DFT results

Formula	Method	Remark	Transition level above valence band (+2/+1) [eV]	Transition level below conduction band (+2/+1) [eV]	Transition level relative to the vacuum level (+2/+1) [eV]	Transition level above valence band (+1/0) [eV]	Transition level below conduction band (+1/0) [eV]	Transition level relative to the vacuum level (+1/0) [eV]
C_ad on free-standing ML InSe	rev-vdW-DF2	the same atoms are lower as another defect; such values missed their lab check	-0.94	2.41	-7.10	0.30	1.16	-5.85